DFT results

When Ti4PdPt3Ge4 [P-43m] is calculated with HSE, the mixing energy relative to TiPtGe and TiPdGe in the F-43m structure is 1.163 meV per atom.